Calculated properties

Compound; Symmetry; System; Method; Remark; Result
orthorhombic Mo1 O9 W2; #65; -; DFT (r2SCAN); doubtful; orientationally averaged effective hole mass (harmonic average) 1.877 m_e
15R-zinc sulfide(11-20); -; 7.7-Å-thick slab; PBE+D3(BJ); doubtful: it includes the strain energy of another functional's geometry; surface formation energy 0.7 J m⁻²
rhombohedral ordered Na0.5K0.5Cl(11-20); #166; 8.5-Å-thick slab; DFT-LDA; -; IP 6.3 eV
tetragonal Hf1 N4 Ti2 Zr1; #139; Pb_{Hf} defect, 1 in every 4 substituted; DFT (PBE); doubtful: it includes the strain energy of another functional's geometry; substitutional energy 8.7 eV